Calculated properties

Li<sub>4</sub>CaPb<sub>2</sub> (R-3m), spin polarization neglected by r²SCAN => volume 21 Å^3/atom
BaHgPb (P3m1) by r²SCAN => volume 36 Å^3/atom